{"formula": "K2VSeS2", "sg": "P-1", "xc": "r2SCAN+rVV10", "sulfur 3p occupation number per atom": 4.8, "centroid of the occupied S 3p PDOS (E_VBM = 0) [eV]": -2.99}
{"formula": "orthorhombic ZrTa2NbB4", "sg": "Pmm2", "xc": "DFT-r2SCAN", "zirconium 4d occupation number per atom": 3.0, "centroid of the occupied Zr 4d PDOS (E_F = 0) [eV]": -2.41, "tantalum 5d occupation number per atom": 3.9, "centroid of the occupied Ta 5d PDOS (E_F = 0) [eV]": -2.69, "niobium 4d occupation number per atom": 4.1, "centroid of the occupied Nb 4d PDOS (E_F = 0) [eV]": -2.88}
{"formula": "tetragonal HfFeAs", "sg": "P4/nmm", "xc": "DFT-r2SCAN", "hafnium 5d occupation number per atom": 3.3, "centroid of the occupied Hf 5d PDOS (E_F = 0) [eV]": -3.12, "iron 3d occupation number per atom": 6.8, "centroid of the occupied Fe 3d PDOS (E_F = 0) [eV]": -3.06, "arsenic 4s occupation number per atom": 1.5, "centroid of the occupied As 4s PDOS (E_F = 0) [eV]": -12.97}
{"formula": "hexagonal Ba2NiCuP2", "sg": "P-6m2", "xc": "DFT-r2SCAN", "phosphorus 3p occupation number per atom": 4.5, "centroid of the occupied P 3p PDOS (E_F = 0) [eV]": -2.66}
{"formula": "triclinic C7H15B10N", "sg": "P-1", "xc": "r2SCAN+rVV10", "nitrogen 2p occupation number per atom": 3.5, "centroid of the occupied N 2p PDOS (E_VBM = 0) [eV]": -2.72}
{"formula": "orthorhombic Bi3GeS6", "sg": "Cmc21", "xc": "r2SCAN+rVV10", "sulfur 3p occupation number per atom": 4.6, "centroid of the occupied S 3p PDOS (E_F = 0) [eV]": -4.09}
{"formula": "orthorhombic Cs2Cu2ZrS4", "sg": "C222", "xc": "r2SCAN+rVV10", "cesium 5p occupation number per atom": 6.0, "centroid of the occupied Cs 5p PDOS (E_VBM = 0) [eV]": -8.49, "copper 3d occupation number per atom": 9.7, "centroid of the occupied Cu 3d PDOS (E_VBM = 0) [eV]": -1.53, "zirconium 4d occupation number per atom": 3.0, "sulfur 3p occupation number per atom": 4.9}
{"formula": "hexagonal Ba2PdCuP2", "sg": "P-6m2", "xc": "DFT-r2SCAN", "barium 5p occupation number per atom": 6.0, "centroid of the occupied Ba 5p PDOS (E_F = 0) [eV]": -13.31, "palladium 4d occupation number per atom": 9.4, "centroid of the occupied Pd 4d PDOS (E_F = 0) [eV]": -3.01, "copper 3d occupation number per atom": 9.8, "centroid of the occupied Cu 3d PDOS (E_F = 0) [eV]": -2.75}